Computed values

MoTi3Ge4 [R3] / DFT-PBEsol / formation energy from the elements -0.48 eV atom⁻¹